Simulation summary

With r2SCAN+rVV10, we obtain for ScGaBr [P-3m1] a mean free path above which phonons carry half of the heat at 300 K (Boltzmann transport, r²SCAN) of 36.2 nm and a 4-phonon to total scattering rate ratio for heat-carrying modes (phonon BTE, r2SCAN, 300 K) of 6.0 %.
Calculations on intermetallic Ca₃Ag₆In₅ [Immm, #71] with isotropic Eliashberg theory in PBEsol yield a superconducting Tc within the isotropic approximation to Eliashberg theory of 0.5 K.
Calculations on barium tin oxide (BaSn₃O₄) [P6̄2c, #190] with r2SCAN meta-GGA yield a heat of formation of -1.9 eV per atom.
Calculations on AgZn2BO4 [Pc] with r2SCANh yield an εs of 9.